Simulation summary

When the oxygen vacancy in ferroelectric orthorhombic HfO2 (O site type: 4 × Hf at mean 2.18 Å, spin polarization 1 μB at q = -1 and 0 μB at q = -2) is calculated with HSE06 hybrid DFT, the (1-/2-) CTL above the VBM is 5.53 eV and the (1-/2-) CTL below the CBM is 0.56 eV. We ran HISS on a defect pair of the silicon vacancy and a boron substitutional on silicon in 4H-SiC in P63mc, no. 186 (Si(h)–Si(h) pair, M = 3 μB (q = -2), M = 2 μB (q = -3), metastable at q = -3) (remark: the spin is unsure; the pair isn't bound at some charges; this method missed its lab check) and found that its (2-/3-) CTL above the VBM is 3.07 eV and its (2-/3-) CTL below the CBM is 0.61 eV. We ran r2SCAN with HSE06 band edges on interstitial Ar in ZrO2 in Pca21 (remark: the carriers may be the host's own; a lower state may be missing; an unsure finite-size correction; a charge may not be stable; the host's gap may be too narrow; the carriers probably lie mostly on the host's atoms; the guest may have taken a host atom's site) and found that its (4+/3+) CTL above the VBM is 0.42 eV and its (4+/3+) CTL below the CBM is 5.07 eV. We ran r2SCAN meta-GGA on iron at an interstitial site in quartz (SiO2) in P3221, no. 154 (total magnetization (μB): 4 for q = +2, 3 for q = +1) (remark: this method missed its lab check) and found that its (2+/1+) CTL above the VBM is 2.60 eV and its (2+/1+) CTL below the CBM is 4.00 eV.